Compound  Symmetry  Theory  Electron effective mass m* [m_0]
ordered Rb0.5Na0.5IO3  Pm, no. 6  HSE12s  0.51